Task: estimate the HSE06+BSE result for YScGeO5 (C2/c).
Answer: real part of the complex refractive index at 589 nm with excitonic effects 2.055

Task: estimate the LDA result for ordered Cd0.2Mg0.8O (I-4m2).
Answer: theoretical minimum direct band gap 1.808 eV

Task: estimate the r2SCAN result for Nb3Au2 (I4/mmm) (ε_biax = +1.2% in the (001) plane).
Answer: ε_⊥ (normal to the (001) plane) -1.098 %

Task: estimate the HSE06 result for Hf2GaBi3 (P-4m2).
Answer: theoretical E_g 0.00 eV

Task: estimate the rVV10 result for H4SnNCl3 (R3) (at p = 3 GPa).
Answer: lowest optical-branch frequency at the BZ center (negative for an imaginary mode) 57.42 cm-1

Q: What does HSE06 give for A15 Cr3Ge (ε_biax = -1.5% in the (111) plane)?
A: The N(E) within ~0.2 eV of E_F is 0.531 states/eV per atom, the strain energy E_s is 8.227 meV per atom and the average in-plane stress (tensile positive) is -7.791 GPa.

Task: estimate the rVV10 result for 3R-NbS2 (ε_biax = -1% in the (0001) plane).
Answer: N(E) within ~0.2 eV of E_F 0.951 states/eV per atom, mean carrier speed at the Fermi energy 2.149 10⁵ m/s, strain energy E_s 2.787 meV per atom and average in-plane stress (tensile positive) -2.348 GPa

Q: What does PBEsol give for RhPd (P-3m1)?
A: The electrical resistivity at 300 K is 13.4 micro-ohm cm.

Task: estimate the HSE06 result for KYIn2I2Cl4 (P1).
Answer: average I nearest-neighbor distance 3.074 Å

Q: What does r2SCAN give for ordered Sc0.25Al0.75N (Amm2)?
A: The volume per atom is 11.4 Å³/atom.

Q: What does r2SCAN give for LaMnFeGe2 (I-4m2) (remark: without LO-TO splitting)?
A: The highest Γ-point phonon frequency is 233 cm-1.

Task: estimate the rVV10 result for ordered Al0.5In0.5SiS3 (Cm).
Answer: volume per atom 21.6 Å³/atom